{"compound": "ordered PbZr0.5Ti0.5O3", "space_group": "R3m, no. 160", "system": "Al on the Ti site", "method": "r2SCAN meta-GGA", "Bader charge on Al for defect charge state q = +1 [e]": 2.60}